DFT results

Compound, Symmetry, Case, Functional, Remark, Result
second TS of Si-N bond scission by HF in aqueous solution (SiF₃-N(SiH₃)₂ cluster model of silicon nitride), -, "2 further explicit waters, etchant at 1 mol/L, associative path; at this point: 2 H transfers", B3LYP-D4/C-PCM, -, internuclear distance of the scissile Si–N bond to the leaving group 1.805 Å; absolute value of the imaginary frequency 1026 cm-1
aluminium fluoride, -, "Al recoil, α-AlF3 structure, bonded to 6 F, 176-atom cell at 0 K, kicked along [1 -0.81 -0.19 0.09], 38° from pointing at a bonded neighbour, on a line that passes 1.0 Å from the F atom 3.4 Å ahead, one trajectory after a recoil of 42.8 eV", PBEsol on r2SCAN geometries, not checked against measurements, excess potential energy ΔE_pot over the pristine lattice at the trajectory's highest-energy snapshot 27.83 eV
amorphous Ga2O3, -, "O atom (bonded to 3 Ga; 3.50 Å from the defect) at an O vacancy with one H 2.6 Å away (charge -1; as H on metal; the missing O was bonded to 4 Ga; the metals nearest to the vacant site are Ga at 1.5 Å, Ga at 1.8 Å, Ga at 2.3 Å, Ga at 2.3 Å and Ga at 3.3 Å)", r2SCAN meta-GGA, such values missed their lab check; a learned potential made the glass; metals trap two of the electrons, C_Q (e²qQ/h) of ¹⁷O 7.14 MHz; quadrupolar asymmetry parameter η_Q 0.38
Si(111)–SiO₂ interface, -, O atom (bonded to 2 Si at 1.63 to 1.64 Å with an angle of 150°; 0.0 Å from the defect's centre; 4.2 Å into the amorphous SiO2 from the interface) at an O dangling bond (backed by one Si) (charge +1; 4.2 Å into the amorphous SiO2 from the interface) in a stack, HSE06 ΔSCF, atoms' shifts narrowly missed their lab check; one small model of the interface; atoms move off their sites; the defect has rebonded away from its first site; not converged with the cell's size, "E_B(O 1s, with defect) − E_B(O 1s, same atom without defect) -0.29 eV"
Fe on In's site with added H near the interface of amorphous HfO2 on amorphous In2O3, -, 3.0 Å into the amorphous In2O3 from interface 1, HISS, one site in one model; a metastable level in HSE06; the glass itself may hold the carrier; includes a wider rearrangement of the stack; involves a charge at which the stack's own anions bond to each other; not checked against measurements, +3/+2 trap level above the valence band edge of amorphous In₂O₃ 2.40 eV
Ge-O bond breaking by H₃PO₄(aq) in GeO₂ modeled as a Ge(OH)₃-OGe(OH)₃ cluster, -, "2 further explicit waters, etchant at 1 mol/L, associative path", ωB97M-V/SMD//B3LYP-D4, this method missed its lab check, gas-phase electronic contribution to ΔG‡ at 25 °C -127.0 kJ mol⁻¹; continuum solvation term of the activation Gibbs energy ΔG‡ at 25 °C 94.9 kJ mol⁻¹; zero-point component ΔE_ZPE of the Gibbs activation energy at 25 °C 3.5 kJ mol⁻¹; thermal enthalpy contribution to the Gibbs free energy of activation at 25 °C -6.0 kJ mol⁻¹; entropic barrier −TΔS‡ at 25 °C 69.6 kJ mol⁻¹
silicon carbide, "P6₃mc, hexagonal", "wurtzite structure, in shear on (10-10) along [-12-10], other stresses relaxed", DFT (PBEsol), -, true stress in shear at 21% strain 32.2 GPa; true stress in shear at 24.5% strain 33.8 GPa; true stress in shear at 26.2% strain 33.9 GPa; true stress in shear at 28% strain 33.8 GPa; true stress in shear at 31.5% strain 32.7 GPa
gas-phase reaction Cu(acac) + H₂O → CuH(acac)(OH), -, acac: acetylacetonate, transition-state theory with Eckart tunneling on r2SCAN-D4//ωB97X-D3(BJ), "the same calculation in ωB97M-V missed its lab check on rates; in ωB97M-V at 300 °C it's limited by the product's own Gibbs energy, so only an upper bound; a species has a lower, rearranged form; may be far slower at low pressure", log₁₀ of the second-order rate constant (cm³ molecule⁻¹ s⁻¹) in the infinite-pressure limit at 100 °C -18.1; log₁₀ of the second-order rate constant (cm³ molecule⁻¹ s⁻¹) in the infinite-pressure limit at 200 °C -17.0; log₁₀ of the second-order rate constant (cm³ molecule⁻¹ s⁻¹) in the infinite-pressure limit at 300 °C -16.3; log₁₀ of the second-order rate constant (cm³ molecule⁻¹ s⁻¹) in the infinite-pressure limit at 400 °C -15.8
a-In–Ga–Zn–O with cation ratio In:Ga:Zn = 2:3:1, -, "Ga atom (bonded to 4 O; to 5 O without the defect; 2.49 Å from the defect) at an O vacancy holding two H (charge 0; as two H on metals; the missing O was bonded to 2 In and 2 Ga; nearest metals Ga at 2.2 Å, In at 2.3 Å, In at 2.4 Å, Ga at 2.5 Å and In at 3.4 Å)", r2SCAN meta-GGA, not checked against measurements; a learned potential made the glass; with the core hole its sign may differ, initial-state chemical shift of the Ga 1s binding energy from its mean in the defect-free film 0.10 eV; initial-state Ga 1s core-level binding energy shift relative to the same atom in the defect-free structure -0.30 eV
single H substituting for one O in amorphous In–Ge oxide of composition In:Ge = 5:1, -, -, HSE06 hybrid DFT, "a learned potential made the glass; not checked against measurements; the RPA puts such levels lower in energy; some of its traps are shallow in r2SCAN, and may ionise in a larger cell", "SD of the (+1/-1) CTL over sites 0.37 eV; site-to-site variation (standard deviation) of the +1/-1 level, after any energetically favorable hop at each charge 0.34 eV"
carbon-doped oxide (SiCOH) with one CH3 for every three Si (amorphous Si₃₀C₁₀O₅₅H₃₀ model), -, "reaction Si-CH3 + CH3OH → Si-OCH3 + CH4 of one molecule with one Si-CH3 bond, at one 1.83 Å bond picked for a low transition state, with the attacked Si bonded to 3 O and 1 C, and the leaving C to 3 H and 1 Si at angles of 108°, 112° and 113° to the bond", r2SCAN on r2SCAN+rVV10 geometries, not checked against measurements; the glass is a bond-switching model, energy of the pre-reaction complex relative to the gas-phase molecule and the bare glass -0.22 eV
the gas-phase dissociative electron attachment e⁻ + Pd(OH)(hfac) → Pd(hfac)⁻ + OH, -, hfac: hexafluoroacetylacetonato, ωB97M-V//ωB97X-D3(BJ), not checked against measurements, thermochemical threshold at 0 K 0.44 eV
wurtzite AlN, P63mc, "Hf on Al's site next to O on N's site, charge +1, spin 1/2, about C1 symmetry, nucleus: Hf with 3 N at 1.99 to 2.10 Å and 1 O at 2.13 Å, part of the defect and with the most spin", DD-PBE0 on HSE06 geometries, "hardly checked against measurements for such a metal; the orbital term is left out, and may be large; the isotropic part lacks core polarization", Hf-177 isotropic HFCC 186 MHz; ¹⁷⁷Hf anisotropic hyperfine parameter b (A∥ = a + 2b) 26.7 MHz
the aqueous cleavage of the Si-Ge bond of Si(GeH3)(OH)2-GeH3 (a cluster model of SiGe) by HF, -, "6 further explicit waters, etchant at 1 mol/L, associative path", PBE0-D3(BJ)/SMD//B3LYP-D4, this method missed its lab check, "relative Gibbs energy of the post-reaction complex (25 °C, separated reactants as zero) -77.7 kJ mol⁻¹"
a-InZnO (In:Zn = 2:1), -, "O atom (bonded to 4 In; 3.91 Å from the defect) at an O vacancy (charge +2; the missing O was bonded to 3 In; nearest metals In at 2.3 Å, In at 2.3 Å, In at 2.4 Å, Zn at 3.1 Å and In at 3.6 Å)", LAK on r2SCAN geometries, such values missed their lab check; a learned potential made the glass, C_Q (e²qQ/h) of ¹⁷O -2.06 MHz
the aqueous oxidation of the Si-B bond of SiH2(OH)-BH3⁻ (a cluster model of boron-doped silicon) by peracetic acid with HF, -, "3 further explicit waters, etchant at 1 mol/L, its parts already together, one-step oxidation", r2SCAN-D4/SMD//B3LYP-D4, this method missed its lab check; the change with temperature is unreliable; another of the molecules may react from a side branch more easily, log10 of the Eyring rate constant per bond (s⁻¹) at 80 °C and 1 M preassociated etchant 4.8
monoclinic hafnia, "P2₁/c, monoclinic", "Y_Hf-W_Hf, charge 0, spin 1/2, about C1 symmetry, nucleus: Hf with 7 O at 2.04 to 2.33 Å, 3.42 Å from the atom with the most spin", HSE06 hybrid DFT, hardly checked against measurements for such a metal; the isotropic part lacks core polarization, principal component of A(¹⁷⁷Hf) with the smallest absolute value 6.26 MHz; intermediate-magnitude principal value of the ¹⁷⁷Hf hyperfine tensor 6.91 MHz; ¹⁷⁷Hf principal hyperfine coupling constant (largest in magnitude) 8.90 MHz
the transition state of the gas-phase ligand exchange Ni(dmap)2 + Si2H6 → NiH(dmap) + CH3N(CH3)CH2CH(CH3)OSiH2SiH3, -, "triplet path, step 1 of 2; dmap: 1-dimethylamino-2-propoxide", ωB97X-D3(BJ), -, Si-O internuclear distance for the bond formed in going from reactants to products 2.43 Å; MBO of the Si–O bond that forms in the reaction 0.16
SiO₂/Si₃N₄ interface, -, "Si dangling bond (backed by three N) with Sb in place of the Si (charge +1; spin moment 1 μB; 6.7 Å into the amorphous Si3N4 from the interface; nearest its centre are Sb at 0.0 Å, N at 2.0 Å and N at 2.0 Å) in a stack", PBEsol on HSE06 geometries, atoms' shifts narrowly missed their lab check; one small model of the interface, "defect-induced initial-state N 1s binding-energy shift averaged over 2 atoms 2.0 Å from the defect center 0.77 eV; initial-state N 1s BE with the defect minus that without it, for one atom 2.1 Å from the defect center 0.63 eV; initial-state N 1s BE with the defect minus that without it, for one atom 2.5 Å from the defect center 1.68 eV; initial-state N 1s BE with the defect minus that without it, for one atom 2.6 Å from the defect center 1.05 eV; initial-state Si 2p BE with the defect minus that without it, for one atom 2.8 Å from the defect center 0.45 eV; initial-state Si 2p BE with the defect minus that without it, for one atom 2.9 Å from the defect center 0.63 eV"
α-cristobalite SiO2(101) with 4.9 single silanols per nm², -, "reaction O-SiHCl2* + N2O → O-SiCl2(OH)* + N2 (oxidant's insertion; following O-H* + SiHCl3 → O-SiHCl2* + HCl; the grafted Si is bonded to one O of the surface), 1.63 nm² cell", HSE06-D3(BJ)//r2SCAN+rVV10 with a ωB97M-V cluster correction, not checked against measurements, "activation energy from the adsorbed state 2.06 eV; barrier height measured from the separated reactants 1.80 eV; reverse barrier height measured from the adsorbed product state 6.36 eV; overall barrier for reaction and desorption, taken as the largest uphill energy difference from any earlier to any later state 2.06 eV"
C_Si near the nitrided SiO₂/4H-SiC(112̄0) heterointerface, -, "3.7 Å into the 4H-SiC from interface 1, at a site bonded to 4 C, Fermi level at the VBM of 4H-SiC, against graphite and Si", HISS, one site in one model; not checked against measurements, formation energy (q = +1) 4.03 eV; formation energy (q = 0) 4.50 eV; formation energy (q = -1) 7.94 eV; formation energy (q = -2) 11.83 eV
"surface reaction CH₂C(CH)CH₂_ads → CH₂CCH_ads + CH₂_ads on Ni₂Al₃(101̄1), Al termination", -, -, rev-vdW-DF2, -, breaking C–C bond length in the transition state 1.94 Å; TS imaginary mode frequency with a frozen slab (absolute value) 367 cm-1; net QTAIM charge on the adsorbate in the transition state -3.44 e; ΔZPE‡ (forward) -0.11 eV
the reaction AlCl3* → AlCl2* + Cl* on Rh(100), -, -, r2SCAN+rVV10//rev-vdW-DF2, this method puts whole depositions too far uphill, reaction energy with each species adsorbed separately -0.52 eV
Al(N(CH₃)₂)I2* on D0₂₃-ZrAl₃(110) (Al-terminated), -, -, optB88-vdW//rev-vdW-DF2, "the same calculation in rev-vdW-DF2 missed its lab check on binding energies; some starts fell apart, so it may be short-lived", "harmonic-oscillator adsorption free energy at 10 Pa, 200 °C -1.32 eV; harmonic-oscillator adsorption free energy at 10 Pa, 300 °C -1.02 eV; harmonic-oscillator adsorption free energy at 10 Pa, 400 °C -0.73 eV"
a-In–Ga–Zn–O with cation ratio In:Ga:Zn = 2:1:1, -, "O atom (bonded to 2 In and 2 Zn; 2.58 Å from the defect) at an O vacancy holding one H (charge -1; as H on metal; the missing O was bonded to 3 In and 1 Zn; nearest metals In at 1.8 Å, In at 2.1 Å, Zn at 2.2 Å, In at 2.3 Å and Ga at 3.2 Å)", HSE06 on r2SCAN geometries, "such values missed their lab check; a learned potential made the glass; it may ionize in a larger cell; metals trap two of the electrons, and in HSE06 such forms are almost never as stable as charge +1", C_Q (e²qQ/h) of ¹⁷O -2.84 MHz
interstitial hydrogen near the Al₂O₃/Si(001) heterointerface, -, "0.8 Å into the Si from interface 1, the upper (001) face of Si against Al2O3, bonded to 1 O at charge +1, bonded to 1 Si at charge -1", HSE06 hybrid DFT, one site in one model; this method missed its lab check, "isotropic 29Si hyperfine splitting constant of the atom bearing the most spin density, in the 0 charge state -78.7 MHz"
near-interfacial O_i defect in an a-Al₂O₃/a-SiO₂ stack, -, "5.5 Å into the amorphous Al2O3 from interface 2, bonded to 1 O at charge +2, bonded to 2 Al at charge -2, Fermi level at the VBM of amorphous Al2O3, against O2 molecules", r2SCAN meta-GGA, one site in one model; the defect moves or rebonds away from this site; not converged with the cell's size; its depth differs with its charge; not checked against measurements, formation energy (q = -2) 3.09 eV
"freestanding (001)-oriented ZrO₂ thin film 6 cation layers thick, cut from the ferroelectric orthorhombic Pca2_1 phase", -, "polar axis c, 1×2 cell, with 2 × (OH⁻ added on the positive face and H⁺ added on the negative face), doped with 1 Sn for Zr per 53 Å² cell, dopants in the outermost cation layer at the polarization's positive face", LDA on r2SCAN+rVV10 geometries, not checked against measurements, solution energy (taking up rutile SnO2 and giving off monoclinic ZrO2) -0.143 eV per Sn
wurtzite cadmium selenide, -, "Pdᵢ center, in the growth that favours it most, with chemical potentials relative to the elements of -0.16 eV for Pd", r2SCAN+rVV10 with HSE06 band edges, a lower state may be missing; not checked against measurements, defect formation energy at the valence band maximum (q = +2) 0.68 eV; defect formation energy at the valence band maximum (q = +1) 0.72 eV; defect formation energy at the valence band maximum (q = 0) 1.28 eV; defect formation energy at mid-gap 1.28 eV
amorphous In-Zn oxide (In:Zn = 1:1), -, "Zn atom (bonded to 6 O; 3.80 Å from the defect) at an O vacancy holding one H (charge +1; as H on metal; the missing O was bonded to 1 In and 3 Zn; nearest metals Zn at 2.0 Å, In at 2.2 Å, Zn at 2.3 Å, In at 3.0 Å and Zn at 3.1 Å)", HSE06 on r2SCAN geometries, such values missed their lab check; a learned potential made the glass; includes a lasting rearrangement of the glass, ⁶⁷Zn NMR quadrupolar coupling parameter C_Q 8.9 MHz
pristine C54 TiSi₂(001), -, "Cl atom (bonded to Mo) of intact adsorbed MoOCl4, coverage 0.64 per nm²", RPBE ΔSCF on r2SCAN+rVV10 geometries, "not checked against measurements; the thin slab distorts; the surface is metastable, as it has a lower form; partly dissociated, with a bond stretched by over 18%; at best metastable, as a reacted form is lower; a charge-transfer final state, so the main line may lie higher", Cl 2p3/2 binding energy shift relative to Cl bonded to Mo in gas-phase MoOCl₄ (work function of the adsorbate-free surface added) -4.91 eV
aluminum, "Fm3̄m, cubic", "I–vacancy complex, I next to 12 Al", r2SCAN+rVV10 on rescaled r2SCAN geometries, "not checked against measurements; the small cell strains the interstitial, raising its energy", "ZPE-uncorrected E_bind(I_i–vacancy) with attraction taken as positive 4.14 eV; trapping energy of interstitial iodine at the vacancy (positive if trapping is favourable, including r2SCAN zero-point energy) 4.14 eV"